Q: What does PBE give for rhombohedral GaLaO3 [R-3c] (-1.2% biaxial strain in the (0001) plane)?
A: The lowest ω_opt(Γ) (< 0 if imaginary) is -47.90 cm^-1.

Q: What does PET-OMat-S (machine-learned potential) give for PtRu2NiSi4 [Pm]?
A: The lowest ω_opt(Γ) (< 0 if imaginary) is 106.1 cm^-1.

Q: What does PBE+D3(BJ) give for TaSnSe4 [P-3m1]?
A: The lowest ω_opt(Γ) (< 0 if imaginary) is 26.33 cm^-1.

Q: What does PBEsol give for HfGeSi2O8 [I-4m2]?
A: The lowest ω_opt(Γ) (< 0 if imaginary) is -68.65 cm^-1 and the mean electronic dielectric constant ε_∞ is 4.377.

Task: estimate the PBEsol result for Ga2O3 [P3121].
Answer: lowest ω_opt(Γ) (< 0 if imaginary) 76.86 cm^-1, mean electronic dielectric constant ε_∞ 3.582 and orientationally averaged refractive index in the long-wavelength limit 1.893
In experiments on Ga2O3 (C2/m), the electronic permittivity is 3.72 (square of refractive index). In experiments on Ga2O3 (β, C2/m), the refractive index is 1.95 (at 589 nm).

Task: estimate the SevenNet-l3i5 (machine-learned potential) result for LuYO3 [P3m1].
Answer: lowest ω_opt(Γ) (< 0 if imaginary) 112.3 cm^-1

Task: estimate the PET-OMat-S (machine-learned potential) result for LaBi2FeO6 [R3].
Answer: lowest ω_opt(Γ) (< 0 if imaginary) 75.53 cm^-1

Task: estimate the PBEsol result for fluorite-type CoSi2 [Fm-3m] (+1.6% biaxial strain in the (001) plane, other dimensions held).
Answer: lowest ω_opt(Γ) (< 0 if imaginary) 313.7 cm^-1

Task: estimate the PET-OMat-S (machine-learned potential) result for Mg6S3SeTe2 [P3m1].
Answer: lowest ω_opt(Γ) (< 0 if imaginary) 23.36 cm^-1

Q: What does PBE give for AgIn [P4/mmm]?
A: The lowest ω_opt(Γ) (< 0 if imaginary) is 78.05 cm^-1.

Q: What does PET-OMAD-S (machine-learned potential) give for Zr2Ti2CN3 [R3m]?
A: The lowest ω_opt(Γ) (< 0 if imaginary) is 124.9 cm^-1.

Task: estimate the PET-OMat-S (machine-learned potential) result for SnSi4C5 [R3m].
Answer: lowest ω_opt(Γ) (< 0 if imaginary) 107.1 cm^-1